{"formula": "CH3OH(a) → CH2OH(a) + H(a) on the Si-terminated (10-12) face of NbSi2", "xc": "optB88-vdW//rev-vdW-DF2", "remark": "the same calculation in rev-vdW-DF2 missed its lab check", "forward barrier E_a,fwd, referenced to the adsorbed reactant [eV]": 1.32, "transition-state energy relative to the gas-phase reactant [eV]": 0.70}
{"formula": "surface reaction cyclo[CH(SiCl3)CHCHCHCH](ads) → cyclo[CH(SiCl2)CHCHCHCH](ads) + Cl(ads) on ScSi(010) with Sc/Si termination (cell with c < a < b)", "xc": "rev-vdW-DF2", "remark": "this method missed its lab check", "forward barrier E_a,fwd, referenced to the adsorbed reactant [eV]": 0.22, "transition-state energy relative to the gas-phase reactant [eV]": -1.66}